Si dangling bond (backed by two N and one O) with added Br near the interface of SiO2 on Si3N4, 0.7 Å into the a-Si3N4 from interface 2
functional: HSE
remark: one site in one model; shallow levels aren't counted; a lower structure may be missing
q for E_VBM ≤ EF ≤ E_CBM in a-Si3N4: 0.00 e